Simulation summary

At the PBEsol+D3 level, a two-dimensional (2D) nanosheet of gallium telluride GaTe (in-plane uniaxial ε = +4%, ⊥ shortest lattice translation, other dimensions kept constant) shows an ionization potential of 5.2 eV.
At the GW (G₀W₀@PBE) level, rock-salt CaS (under biaxial strain of +1.2% in the (111) plane) shows a calculated smallest direct gap of 5.046 eV. When unstrained CaS (Fm-3m) is measured, the smallest direct gap is 5.3 eV.